HSE06 predicts that a vacancy of Sn in rutile SnO2 in P42/mnm (charge -3, spin 1/2, about C1 symmetry, nucleus: Sn with 6 O at 1.93 to 2.12 Å, 2.1 Å from the atom with the most spin) (remark: the isotropic part lacks core polarization) has a tin-119 hyperfine tensor eigenvalue with the smallest absolute value of 148 MHz, an intermediate-magnitude principal value of the ¹¹⁹Sn hyperfine tensor of 149 MHz and an A(¹¹⁹Sn) principal value (largest in magnitude) of 167 MHz.